Calculated properties

C8H12N6NiO6 (space group P21/c) / r²SCAN+rVV10 shifted to the HSE06 gap / energy at which direct absorption first reaches 1 per micrometre 5.41 eV / calculated E_onset − Eg 0.19 eV / energy at which direct absorption first reaches 10 per micrometre 6.51 eV / direct absorption coefficient at 589 nm 0.00 per μm / ideal solar conversion efficiency of a 0.5 micron thick PV cell without phonon-assisted absorption 0.0 %